DFT-HSE06 predicts that Zr2Nb2Ge3 (C2/m) (+2.25% biaxial strain in (001), no Poisson relaxation) has a density of states within about 0.2 eV of the Fermi energy of 0.339 states/eV per atom, an E(ε) − E(0) of 16.78 meV/atom and an average in-plane stress (tensile positive) of 6.205 GPa.
SG4 gives CdAl2B6 (P6/mmm) a calculated electronic band gap of 0.00 eV.
DFT (LDA) gives HCl (Pm-3m) (at 1.5 GPa) a calculated electronic band gap of 0.00 eV.
PET-OMat-S (machine-learned potential) predicts that K3SeF (Pm-3m) has a Voigt–Reuss–Hill shear modulus of 14.21 GPa, a Hill-averaged Young's modulus of 35.05 GPa, an elastic constant C11 of 48.85 GPa, an elastic constant C12 of 8.41 GPa, an elastic constant C44 of 11.19 GPa and a Poisson's ratio (Voigt–Reuss–Hill average) of 0.233.
PET-OMat-S (machine-learned potential) gives Fe2CuAlC (P4/mmm) an elastic constant C44 of 47.81 GPa, a Poisson's ratio (Voigt–Reuss–Hill average) of 0.305, a polycrystalline longitudinal elastic wave velocity vl of 6.810 km/s, a polycrystalline shear wave velocity of 3.608 km/s and a Debye temperature derived from elastic moduli of 542.5 K.
PET-OMAD-S+D3(BJ) (machine-learned potential) gives In2Al4As3Bi3 (P3m1) a compression modulus of 52 GPa.
DFT-PBEsol gives wurtzite CdO (Cmc21 symmetry before relaxation) a Voigt–Reuss–Hill shear modulus of 16.03 GPa, a Hill-averaged Young's modulus of 45.70 GPa, an elastic constant C11 of 136.4 GPa, an elastic constant C12 of 104.8 GPa, an elastic constant C13 of 90.93 GPa and an elastic constant C33 of 103.2 GPa.
DFT-PBEsol gives CsAlS2 (R-3m) (remark: without LO-TO splitting) an ω_max(Γ) of 400 cm^-1.
HSE06+D3(BJ) predicts that HfSe2 (Pnma) has an average volume per atom of 19.4 A^3/atom.
BLYP gives W2CoAl3 (R-3m) (-1.5% (0001) biaxial strain) a density of states within about 0.2 eV of the Fermi energy of 0.302 states/eV per atom.
DFT-r2SCAN predicts that Cu6In2SnSb (P-6m2) has a density of states within about 0.2 eV of the Fermi energy of 0.324 states/eV per atom.
MACE-MPA-0 (machine-learned potential) gives PdPtFeTe6 (P312) a wavenumber of the lowest-lying optical phonon at the Brillouin zone centre (negative if imaginary) of 63.51 cm^-1.